MoW₃S₈ (space group P6̄m2, hexagonal), ε_biax = -2.25% in the (0001) plane by PBE+D3(BJ) => lowest optical phonon at the zone centre (negative if imaginary) 21.58 cm⁻¹, mean electronic relative permittivity 11.82
TaTi (space group Cmmm, orthorhombic) by CHGNet 0.3.0 (machine-learned potential) => lowest optical phonon at the zone centre (negative if imaginary) 60.90 cm⁻¹